## MgV4O10 (P-1)
r²SCAN+U results
G: 34.5 GPa
elastic modulus (E): 88.4 GPa
Poisson's coefficient ν: 0.28
density: 3.18 g/cm3
B: 55.3 GPa
universal anisotropy: 2.0

## Ba3Rh2Bi4 (C2/m, No. 12)
r²SCAN+rVV10 results
G: 19.2 GPa
elastic modulus (E): 50.6 GPa
Poisson's coefficient ν: 0.32
density: 8.56 g/cm3
B: 45.1 GPa
universal anisotropy: 1.5

## VRu2Ir (P1)
r²SCAN results
G: 170 GPa
elastic modulus (E): 432 GPa
Poisson's coefficient ν: 0.27
density: 13.6 g/cm3
B: 316 GPa
universal anisotropy: 0.09

## Fe3NiAs4 (Pm, No. 6)
r²SCAN results
G: 77.1 GPa
elastic modulus (E): 184 GPa
Poisson's coefficient ν: 0.19
density: 7.77 g/cm3
B: 99.1 GPa
universal anisotropy: 0.31

## MnNi2Rh5 (I4/mmm, No. 139)
r²SCAN results
G: 113 GPa
elastic modulus (E): 291 GPa
Poisson's coefficient ν: 0.28
density: 10.9 g/cm3
B: 224 GPa
universal anisotropy: 0.57

## Y4CoZn3 (P4/mmm, No. 123)
r²SCAN results
G: 38.2 GPa
elastic modulus (E): 96.3 GPa
Poisson's coefficient ν: 0.26
density: 5.79 g/cm3
B: 67.1 GPa
universal anisotropy: 0.35

## La2AgSi2 (C2/m, No. 12)
r²SCAN results
G: 39.4 GPa
elastic modulus (E): 99.7 GPa
Poisson's coefficient ν: 0.26
density: 5.96 g/cm3
B: 68.9 GPa
universal anisotropy: 0.34

## double perovskite Sr2CaUO6
r²SCAN results
G: 51.6 GPa
elastic modulus (E): 134 GPa
Poisson's coefficient ν: 0.30
density: 5.98 g/cm3
B: 109 GPa
universal anisotropy: 0.09